r²SCAN+U run on triclinic sodium neptunium fluoride (NaNp₂F₈) in P-1 finished: principal EFG component Vzz at the Na site = -1.16 ×10²¹ V/m², EFG asymmetry parameter η at the Na site = 0.25, unsigned quadrupole coupling constant (QCC) of Na = 2.91 MHz, highest-frequency Na NQR line = 1.47 MHz
r²SCAN+U run on monoclinic Pu₂Br₃F in C2/m finished: principal EFG component Vzz at the F site = -1.32 ×10²¹ V/m², EFG asymmetry parameter η at the F site = 0.02